Task: estimate the r2SCAN meta-GGA result for Hf4GePN2 (P-6m2).
Answer: number of electrons in occupied 5d states per Hf atom 2.8, centroid of the occupied Hf 5d PDOS (EF = 0) -3.69 eV, number of electrons in occupied 4s states per Ge atom 1.4, centroid of the occupied Ge 4s PDOS (EF = 0) -9.12 eV, number of electrons in occupied 4p states per Ge atom 2.9 and centroid of the occupied Ge 4p PDOS (EF = 0) -3.27 eV

Q: What does r2SCAN meta-GGA give for Ta2CrFe (Cmcm)?
A: The number of electrons in occupied 5d states per Ta atom is 4.0, the centroid of the occupied Ta 5d PDOS (EF = 0) is -2.33 eV, the number of electrons in occupied 3d states per Cr atom is 5.1, the centroid of the occupied Cr 3d PDOS (EF = 0) is -2.02 eV, the number of electrons in occupied 3d states per Fe atom is 6.8 and the centroid of the occupied Fe 3d PDOS (EF = 0) is -2.40 eV.

Task: estimate the r²SCAN+rVV10 result for Ba5AuBi2O (P4/mmm).
Answer: number of electrons in occupied 5p states per Ba atom 5.9, centroid of the occupied Ba 5p PDOS (EF = 0) -14.30 eV, number of electrons in occupied 5d states per Au atom 9.9, centroid of the occupied Au 5d PDOS (EF = 0) -4.66 eV, number of electrons in occupied 6s states per Bi atom 1.8 and centroid of the occupied Bi 6s PDOS (EF = 0) -10.20 eV

Q: What does r²SCAN+rVV10 give for C20H16Cl2O4S2 (P-1)?
A: The number of electrons in occupied 3p states per S atom is 1.8, the centroid of the occupied S 3p PDOS (E_VBM = 0) is -6.87 eV, the number of electrons in occupied 3p states per Cl atom is 5.1 and the centroid of the occupied Cl 3p PDOS (E_VBM = 0) is -2.85 eV.

Q: What does r²SCAN+rVV10 give for KTlNbCl6 (P-31c)?
A: The number of electrons in occupied 3p states per Cl atom is 5.4 and the centroid of the occupied Cl 3p PDOS (E_VBM = 0) is -3.90 eV.

Task: estimate the r2SCAN meta-GGA result for K3DyY2O6 (C2/m).
Answer: number of electrons in occupied 3p states per K atom 6.0, centroid of the occupied K 3p PDOS (E_VBM = 0) -12.18 eV, number of electrons in occupied 5d states per Dy atom 1.3, centroid of the occupied Dy 5d PDOS (E_VBM = 0) -1.59 eV, number of electrons in occupied 4d states per Y atom 1.2 and centroid of the occupied Y 4d PDOS (E_VBM = 0) -1.55 eV

Q: What does r²SCAN+U give for RbNiRhF6 (P312)?
A: The number of electrons in occupied 2p states per F atom is 5.6 and the centroid of the occupied F 2p PDOS (E_VBM = 0) is -4.28 eV.

Task: estimate the r²SCAN+U result for Mn2GaCr3O8 (R-3m).
Answer: number of electrons in occupied 3d states per Cr atom 4.1, centroid of the occupied Cr 3d PDOS (E_VBM = 0) -2.23 eV, number of electrons in occupied 2p states per O atom 5.1 and centroid of the occupied O 2p PDOS (E_VBM = 0) -3.78 eV

Q: What does r2SCAN meta-GGA give for Tl3Rh3NpS8 (R-3m)?
A: The number of electrons in occupied 5f states per Np atom is 4.0, the centroid of the occupied Np 5f PDOS (EF = 0) is -0.81 eV, the number of electrons in occupied 3p states per S atom is 4.4 and the centroid of the occupied S 3p PDOS (EF = 0) is -3.38 eV.

Q: What does r2SCAN meta-GGA give for Ba2Mg4AgGe3 (P-4m2)?
A: The number of electrons in occupied 4p states per Ge atom is 4.3 and the centroid of the occupied Ge 4p PDOS (EF = 0) is -1.83 eV.

Task: estimate the r²SCAN+rVV10 result for C6H4AgNO2 (P2_1/c).
Answer: number of electrons in occupied 2p states per N atom 3.6, centroid of the occupied N 2p PDOS (E_VBM = 0) -5.12 eV, number of electrons in occupied 1s states per H atom 0.7 and centroid of the occupied H 1s PDOS (E_VBM = 0) -6.41 eV

Q: What does r2SCAN meta-GGA give for Rb2UO4 (I4/mmm)?
A: The number of electrons in occupied 2p states per O atom is 4.7 and the centroid of the occupied O 2p PDOS (E_VBM = 0) is -2.10 eV.

Q: What does r2SCAN meta-GGA give for Nb2NiSi2 (Immm)?
A: The number of electrons in occupied 4d states per Nb atom is 4.4, the centroid of the occupied Nb 4d PDOS (EF = 0) is -2.73 eV, the number of electrons in occupied 3d states per Ni atom is 8.9, the centroid of the occupied Ni 3d PDOS (EF = 0) is -2.69 eV, the number of electrons in occupied 3p states per Si atom is 2.9 and the centroid of the occupied Si 3p PDOS (EF = 0) is -4.42 eV.

Q: What does r2SCAN meta-GGA give for Sc3PbC (Pm-3m)?
A: The number of electrons in occupied 2p states per C atom is 3.5 and the centroid of the occupied C 2p PDOS (EF = 0) is -3.01 eV.

Task: estimate the r²SCAN+U result for CuCr2O4H (P-6m2).
Answer: number of electrons in occupied 1s states per H atom 0.4 and centroid of the occupied H 1s PDOS (E_VBM = 0) -8.09 eV

Q: What does r2SCAN meta-GGA give for UGe2 (Cmmm)?
A: The number of electrons in occupied 6d states per U atom is 2.9, the centroid of the occupied U 6d PDOS (EF = 0) is -3.13 eV, the number of electrons in occupied 5f states per U atom is 2.9, the centroid of the occupied U 5f PDOS (EF = 0) is -0.73 eV, the number of electrons in occupied 4s states per Ge atom is 1.3 and the centroid of the occupied Ge 4s PDOS (EF = 0) is -8.14 eV.

Task: estimate the r2SCAN meta-GGA result for Ca2LaSc (P4mm).
Answer: number of electrons in occupied 5d states per La atom 2.8, centroid of the occupied La 5d PDOS (EF = 0) -0.77 eV, number of electrons in occupied 4f states per La atom 0.1, centroid of the occupied La 4f PDOS (EF = 0) -0.46 eV, number of electrons in occupied 3d states per Sc atom 1.7 and centroid of the occupied Sc 3d PDOS (EF = 0) -0.60 eV

Task: estimate the r2SCAN meta-GGA result for LaAuGa (P-6m2).
Answer: number of electrons in occupied 5d states per La atom 2.1, centroid of the occupied La 5d PDOS (EF = 0) -2.62 eV, number of electrons in occupied 4f states per La atom 0.2, centroid of the occupied La 4f PDOS (EF = 0) -1.76 eV, number of electrons in occupied 5d states per Au atom 9.5 and centroid of the occupied Au 5d PDOS (EF = 0) -4.98 eV

Q: What does r2SCAN meta-GGA give for PbPaWO6 (P-31c)?
A: The number of electrons in occupied 6s states per Pb atom is 1.9, the centroid of the occupied Pb 6s PDOS (E_VBM = 0) is -8.01 eV, the number of electrons in occupied 6p states per Pb atom is 0.8, the centroid of the occupied Pb 6p PDOS (E_VBM = 0) is -5.98 eV, the number of electrons in occupied 6d states per Pa atom is 1.5 and the centroid of the occupied Pa 6d PDOS (E_VBM = 0) is -6.33 eV.

Task: estimate the r²SCAN+rVV10 result for KCuZrTe3 (P2_1/m).
Answer: number of electrons in occupied 3p states per K atom 6.0, centroid of the occupied K 3p PDOS (E_VBM = 0) -14.66 eV, number of electrons in occupied 3d states per Cu atom 9.8, centroid of the occupied Cu 3d PDOS (E_VBM = 0) -2.73 eV, number of electrons in occupied 4d states per Zr atom 2.8 and centroid of the occupied Zr 4d PDOS (E_VBM = 0) -2.98 eV

Q: What does r2SCAN meta-GGA give for Zr2NiRuBi2 (I-42d)?
A: The number of electrons in occupied 4d states per Zr atom is 3.0, the centroid of the occupied Zr 4d PDOS (E_VBM = 0) is -2.02 eV, the number of electrons in occupied 3d states per Ni atom is 8.9, the centroid of the occupied Ni 3d PDOS (E_VBM = 0) is -2.10 eV, the number of electrons in occupied 4d states per Ru atom is 7.6 and the centroid of the occupied Ru 4d PDOS (E_VBM = 0) is -1.93 eV.

Q: What does r2SCAN meta-GGA give for Mg2Ni12P7 (P-6)?
A: The number of electrons in occupied 3d states per Ni atom is 8.9, the centroid of the occupied Ni 3d PDOS (EF = 0) is -2.67 eV, the number of electrons in occupied 3p states per P atom is 4.0 and the centroid of the occupied P 3p PDOS (EF = 0) is -5.59 eV.

Task: estimate the r²SCAN+rVV10 result for Cs2TlInI6 (R-3).
Answer: number of electrons in occupied 5p states per Cs atom 6.0, centroid of the occupied Cs 5p PDOS (E_VBM = 0) -7.70 eV, number of electrons in occupied 6s states per Tl atom 1.9, centroid of the occupied Tl 6s PDOS (E_VBM = 0) -4.08 eV, number of electrons in occupied 6p states per Tl atom 1.1 and number of electrons in occupied 5s states per In atom 1.1

Task: estimate the r2SCAN meta-GGA result for SmMn4Al8 (I4/mmm).
Answer: number of electrons in occupied 5d states per Sm atom 2.5, centroid of the occupied Sm 5d PDOS (EF = 0) -2.50 eV, number of electrons in occupied 3d states per Mn atom 5.8, centroid of the occupied Mn 3d PDOS (EF = 0) -2.42 eV, number of electrons in occupied 3p states per Al atom 2.3 and centroid of the occupied Al 3p PDOS (EF = 0) -3.59 eV

Q: What does r2SCAN meta-GGA give for BaGeWO6 (P-31c)?
A: The number of electrons in occupied 5p states per Ba atom is 5.9, the centroid of the occupied Ba 5p PDOS (E_VBM = 0) is -9.87 eV, the number of electrons in occupied 4s states per Ge atom is 0.6, the centroid of the occupied Ge 4s PDOS (E_VBM = 0) is -6.80 eV, the number of electrons in occupied 4p states per Ge atom is 0.9 and the centroid of the occupied Ge 4p PDOS (E_VBM = 0) is -4.23 eV.

Task: estimate the r²SCAN+rVV10 result for C17H15NO2 (P-1).
Answer: number of electrons in occupied 2p states per N atom 3.2 and centroid of the occupied N 2p PDOS (E_VBM = 0) -5.33 eV

Task: estimate the r2SCAN meta-GGA result for Sc5Rh6In (Cmmm).
Answer: number of electrons in occupied 5p states per In atom 2.3 and centroid of the occupied In 5p PDOS (EF = 0) -3.51 eV

Q: What does r2SCAN meta-GGA give for InCrSeF2 (P4/mmm)?
A: The number of electrons in occupied 5s states per In atom is 1.5, the centroid of the occupied In 5s PDOS (EF = 0) is -4.48 eV, the number of electrons in occupied 5p states per In atom is 0.9, the centroid of the occupied In 5p PDOS (EF = 0) is -4.08 eV, the number of electrons in occupied 3d states per Cr atom is 4.3 and the centroid of the occupied Cr 3d PDOS (EF = 0) is -2.70 eV.

Task: estimate the r2SCAN meta-GGA result for Fe3Pd4Au (Pmma).
Answer: number of electrons in occupied 3d states per Fe atom 6.5, centroid of the occupied Fe 3d PDOS (EF = 0) -3.49 eV, number of electrons in occupied 4d states per Pd atom 9.4, centroid of the occupied Pd 4d PDOS (EF = 0) -3.23 eV, number of electrons in occupied 5d states per Au atom 9.7 and centroid of the occupied Au 5d PDOS (EF = 0) -4.91 eV

Task: estimate the r2SCAN meta-GGA result for Y3RuSn2 (Pnma).
Answer: number of electrons in occupied 5p states per Sn atom 3.1 and centroid of the occupied Sn 5p PDOS (EF = 0) -2.09 eV

Q: What does r²SCAN+rVV10 give for PdVTe4 (Cm)?
A: The number of electrons in occupied 5p states per Te atom is 4.2 and the centroid of the occupied Te 5p PDOS (EF = 0) is -3.14 eV.

Task: estimate the r2SCAN meta-GGA result for Ni3InGa2 (P6/mmm).
Answer: number of electrons in occupied 4s states per Ga atom 1.2, centroid of the occupied Ga 4s PDOS (EF = 0) -6.66 eV, number of electrons in occupied 4p states per Ga atom 2.3 and centroid of the occupied Ga 4p PDOS (EF = 0) -3.69 eV